First-principles data

Task: estimate the PBE0-D3(BJ)//ωB97X-D3(BJ) result for the gas-phase dissociative electron attachment e⁻ + MgCl(NMe2) → Mg(NMe2)⁻ + Cl (remark: not checked against measurements).
Answer: 0 K thermochemical limit for the reaction 3.54 eV